{"compound": "Cu15O12(AsO4)2", "space_group": "P-1", "method": "r2SCAN", "calculated band gap [eV]": 0.16}
{"compound": "Y2Si5", "space_group": "I41/amd, No. 141", "method": "r2SCAN", "calculated band gap [eV]": 0.00}
{"compound": "Tl6Ba6Hf4IrTa7O36", "space_group": "R-3m, No. 166", "method": "HSE06", "calculated band gap [eV]": 2.87}
{"compound": "Na3LiFe4O12", "space_group": "R3, No. 146", "method": "HSE06", "calculated band gap [eV]": 2.28}
{"compound": "Ba2V3(PF6)F18", "space_group": "R3m, No. 160", "method": "HSE06", "calculated band gap [eV]": 4.81}
{"compound": "Li2B3O4N", "space_group": "I-4m2, No. 119", "method": "HSE06", "calculated band gap [eV]": 6.93}
{"compound": "ZnAlSiP3", "space_group": "Cm, No. 8", "method": "LAK", "calculated band gap [eV]": 1.81}
{"compound": "Ge5OSe4", "space_group": "P-3, No. 147", "method": "r2SCAN+rVV10", "calculated band gap [eV]": 0.24}